Computed values

compound & case & functional & log10 of the forward rate constant in s⁻¹ at 200 °C & log10 of the forward rate constant in s⁻¹ at 300 °C & log10 of the forward rate constant in s⁻¹ at 400 °C & log₁₀(k_−1/s⁻¹), reverse step, per site with θ = 1 for each reacting adsorbate, T = 300 °C \\
\hline
CH3CH2OH* → CH3CH2O* + H* on Ru(0001) at a p-cymene precoverage of 0.6 nm⁻² & 1.59 nm² cell, cymene: p-cymene & harmonic transition-state theory on RPBE//rev-vdW-DF2 & 7.3 & 8.3 & 9.0 & 3.6 \\